Simulation summary

At the r²SCAN level, Cu3Mg on amorphous ZrO2 (remark: a learned potential made the glass) shows a metal work function after separation from the dielectric of 3.575 eV and a W_sep (unrelaxed) of 2.131 J m⁻².
At the a dielectric-dependent hybrid+SOC level, the junction between LaAlO3 and SrGeO3, coherently strained to (001)-oriented LaAlO3 (remark: this method failed a lab check: barrier for electrons) shows a CBM of the second layer relative to the first layer of -3.118 eV.
At the r²SCAN level, a VPt2/AlN(10-10) Schottky junction shows an interface energy of 2.45 J m⁻².
According to r2SCAN+rVV10, P42/mnm FeGa3(001) on F-43m NbFeSb(100) has a work of separation of 2.84 J m⁻², a shortest nearest-neighbour distance across the interface of 2.30 Å and an interface dipole potential of 0.58 eV.
According to r²SCAN, an ErH2/c-BN(110) Schottky junction has an interface energy of 2.83 J m⁻².
According to r2SCAN+rVV10, P-3m1 Ag2F(01-11) on Fm-3m ZrO2(111) (remark: this method failed a lab check: work of separation) has a work of separation of 1.16 J m⁻².
At the r2SCAN with HSE06 band edges level, an Au2Ga/GaAs(110) Schottky junction (remark: this method failed its lab check) shows an n-type SBH of 0.92 eV and a p-type SBH of 0.30 eV.
At the r2SCAN+rVV10 with HSE06 band edges level, MoSeS on WTeS shows a CBM of the top layer relative to the bottom layer of 0.036 eV.